First-principles data

Task: estimate the r2SCAN result for barium on the calcium site in Ca$_{2}$Cu$_{3}$O$_{5}$ (Cmmm) (1 in 8).
Answer: electronic DOS in a window of about ±0.4 eV centered on the Fermi energy 0.253 states/eV per atom

Task: estimate the r2SCAN result for arsenic on the tellurium site (next to 3 Cd and 1 Mg) in MgCd$_{3}$HgTe$_{5}$ (R3m) (1 in 20).
Answer: unit-cell edge length a 4.603 Å, c-axis lattice parameter 56.53 Å, mean dopant-site bond length (CN = 4) 2.595 Å and ΔV/V (per-atom volumes) -1.247 %

Q: What does r²SCAN+D3(BJ) give for a neutral strontium vacancy (site 1 of 4) in Sr$_{4}$Zr$_{4}$O$_{11}$ (P1) (38-atom cell, from the pure elements) (remark: doubtful: it includes the strain energy of another functional's geometry)?
A: The formation enthalpy is 2.62 eV.

Q: What does PBEsol give for Y4NiPd3As4 (Pm)?
A: The atomic volume is 18.2 Å³ per atom.